Calculated properties

rhombohedral AuCl2Tl (space group R-3m) by r2SCAN+rVV10 => formation energy from the elements -0.64 eV/atom
trigonal Br3ClH2Sc2 (space group P3m1) by r2SCAN with spin–orbit coupling => r2SCAN-calculated gap including spin-orbit effects 2.92 eV